Calculated properties

We ran DFT (r2SCAN) on Pd8AlBi2 in C2/m and found that its electronic density of states N(E_F) with SO coupling is 0.36 per eV per atom.
We ran DFT (r2SCAN) on cubic Mo₁₅Ta in Pm3̄m and found that its electronic density of states N(E_F) with SO coupling is 0.45 per eV per atom.
We ran DFT (r2SCAN) on tetragonal Au₃LaY₂ in P4/mmm and found that its electronic density of states N(E_F) with SO coupling is 0.61 per eV per atom.
When orthorhombic Gd₃Tl₅ in Cmcm is calculated with DFT (r2SCAN), the electronic density of states N(E_F) with SO coupling is 0.54 per eV per atom.
When trigonal CIr₂NV₄ in P3̄m1 is calculated with DFT (r2SCAN), the electronic density of states N(E_F) with SO coupling is 0.53 per eV per atom and the cohesive energy per atom with spin-orbit coupling (SOC) is 6.25 eV atom⁻¹.
We ran DFT (r2SCAN) on monoclinic Ca₄Ir₂Zn₃ in C2/m and found that its electronic density of states N(E_F) with SO coupling is 0.45 per eV per atom and its cohesive energy per atom with spin-orbit coupling (SOC) is 3.20 eV atom⁻¹.
We ran DFT (r2SCAN) on monoclinic Ga₂Pd₂Pt₃ in C2/m and found that its electronic density of states N(E_F) with SO coupling is 0.47 per eV per atom.
We ran DFT (r2SCAN) on Y2IrGa in P21/m and found that its electronic density of states N(E_F) with SO coupling is 0.81 per eV per atom.